formula	space group	case	functional	result	experiment
CsK3Au2Bi2	Pm	-	r2SCAN	average distance from K to its 7 nearest neighbors 3.700 Å	-
ScSnIO6	P312	-	HISS	elastic constant C13 57.04 GPa; elastic constant C33 103.7 GPa; elastic constant C44 30.57 GPa; Poisson's ratio νH in the Hill approximation 0.374; vL (polycrystal) 5.196 km s⁻¹; isotropic aggregate VS 2.330 km s⁻¹	-
β-BeO	-	+3% uniaxial strain along [100]	HSE06+BSE	exciton binding energy (lowest direct state) 0.699 eV; lowest dipole-allowed exciton energy 8.353 eV; n at 589 nm including e–h interaction 1.756	unstrained BeO (hexagonal, P63mc): refractive index 1.719 (293 K); unstrained BeO (wurtzite, P63mc): exciton binding energy 175 meV
cesium rubidium telluride CsRbTe	P4/nmm	+3% biaxial strain in the (001) plane	r2SCAN	ε(0) 6.0	-